DFT results

Formula	Space group	Case	Theory	Remark	Result
PuOF	P4/nmm	N substituting for O, 1 in 8	GGA-PBEsol	doubtful	density of states N(E) averaged over approximately EF ± 0.4 eV 1.549 states/eV per atom; spin polarisation near the Fermi level 100 %
rock salt BiGd	-	-	SOGGA	-	largest atomic spin magnetic moment 6.783 μ_B
NbSe2	No. 194	Ti dopant on a Nb site (TiNb) (site 2 of 2), Ti doping level: 25%	vdW-DF-C09	-	density of states N(E) averaged over approximately EF ± 0.4 eV 0.594 states/eV per atom
SnNi2Te2	No. 194	2D slab, 1L	HSE06+D3(BJ)	-	density of states N(E) averaged over approximately EF ± 0.2 eV 0.324 states/eV per atom
Ga2In2TeS3	No. 42	-	GGA-PBEsol	-	ΔEf -0.45 eV atom⁻¹
Al2GaN2P	No. 156	-	GGA-PBEsol	-	lowest zone-center optical phonon frequency (negative if imaginary) 107.7 cm⁻¹
Mo4WTi5Ta2	No. 139	-	r²SCAN	-	volume per atom 16.3 Å3/atom
(100)-oriented Zn2AuMn surface	No. 119	8.0 Å slab	GGA-PBEsol	-	electron work function 4.46 eV
AlZnPdRh	No. 99	-	HSE	-	density of states N(E) averaged over approximately EF ± 0.2 eV 0.216 states/eV per atom; mean carrier speed at the Fermi energy 8.320 10⁵ m/s
(001)-oriented In3Au4Pd2 surface	No. 15	7.6 Å slab	HSE	-	density of states N(E) averaged over approximately EF ± 0.2 eV 0.292 states/eV per atom
MgYPt2P2	P63/mmc	Lu substituting for Y, 1 in 6	BEEF-vdW	-	density of states N(E) averaged over approximately EF ± 0.4 eV 0.358 states/eV per atom
Zn3NiZr2	-	film with its surfaces parallel to the (10-10) planes, about 9 Å thick, orientation given in the ordered crystal's axes, with silver in place of the outermost zinc	HSE	-	magnetization M 0.38 μ_B/atom